DFT results

Q: What does r2SCAN meta-GGA give for an O atom (bonded to 1 In, 1 Ga and 2 Zn; 2.74 Å from the defect) at an O vacancy holding one H (charge +1; as H on metal; the missing O was bonded to 2 Ga and 2 Zn; nearest metals Zn at 1.7 Å, Ga at 1.7 Å, Ga at 2.3 Å, Zn at 2.6 Å and Zn at 3.6 Å) in amorphous-phase InGaZnO4 (remark: not checked against measurements; a learned potential made the glass; without the cell's charged background, about 0.2 eV higher per unit of positive charge; with the core hole its sign may differ)?
A: The initial-state chemical shift of the O 1s binding energy from its mean in the defect-free film is 0.38 eV and the initial-state O 1s core-level binding energy shift relative to the same atom in the defect-free structure is -0.20 eV.